[DFT (LDA)] rock-salt phase of Al0.75Sc0.25N containing 2.08 at.% Zn (cation basis) and 2.08 at.% O (anion basis), zero stress, one Al35Sc12ZnN47O special quasirandom structure (SQS) (remark: the same calculation in r2SCAN+rVV10 missed its lab check): energy relative to the wurtzite phase = 64.3 meV per formula unit
[HSE06 on r2SCAN+rVV10 geometries] rock salt Al0.75Sc0.25N with Be on 6.25% of the cation sites and compensating vacancies on 2.08% of the N sites, stress-free, one quasi-random Al33Sc12Be3N47 cell (remark: the same calculation in r2SCAN+rVV10 missed its lab check): energy relative to the wurtzite phase = 163.3 meV per formula unit
[DFT (r2SCAN)] calcium and hafnium co-doped GaN, hexagonal BN-like polymorph with planarity enforced, 25% and 25% of cation sites respectively, zero stress, one Ga24Ca12Hf12N48 special quasirandom structure (SQS) (remark: not checked against measurements): energy relative to the wurtzite phase = 139.5 meV per formula unit
[DFT (r2SCAN)] layered hexagonal AlN doped with 25 cat% Nd, held flat, zero stress, one Al36Nd12N48 special quasirandom structure (SQS) (remark: not checked against measurements): energy relative to the wurtzite phase = 324.2 meV per formula unit